Calculated properties

When AlInCaGe2 (P3m1, no. 156) (on the lattice of SrInAlGe2) is calculated with GGA-PBEsol, the electronic DOS in a window of about ±0.2 eV centered on the Fermi energy is 0.125 states/eV per atom.
We ran HSE on Hf3RuCN3 (Pm-3m) and found that its electronic DOS in a window of about ±0.2 eV centered on the Fermi energy is 0.173 states/eV per atom.